First-principles data

Q: What does PET-OMat-S (machine-learned potential) give for L12 Pt3Mn?
A: The lowest optical phonon at the zone centre (negative if imaginary) is 112.5 cm⁻¹.

Task: estimate the r2SCAN result for HfNa2F6 (space group P-31m, trigonal).
Answer: lowest optical phonon at the zone centre (negative if imaginary) 85.48 cm⁻¹, mean electronic relative permittivity 2.005, long-wavelength refractive index (mean over directions) 1.416 and birefringence (extraordinary less ordinary index) 0.004